Simulation summary

Sr2SnRuO6 (space group #87) / MACE-MPA-0 (machine-learned potential) / lowest ω<sub>opt</sub>(Γ) (< 0 if imaginary): -70.82 cm-1
Ba<sub>2</sub>Hf<sub>2</sub>Bi<sub>3</sub>Br<sub>3</sub> (space group P-6m2) / PET-OMat-S (machine-learned potential) / lowest ω<sub>opt</sub>(Γ) (< 0 if imaginary): -34.89 cm-1
Lu (space group P6<sub>3</sub>/mmc) / PET-OMat-S (machine-learned potential) / lowest ω<sub>opt</sub>(Γ) (< 0 if imaginary): 65.59 cm-1
LaCuTi<sub>2</sub>O<sub>6</sub> (space group P4/mmm) / PBE / lowest ω<sub>opt</sub>(Γ) (< 0 if imaginary): -115.0 cm-1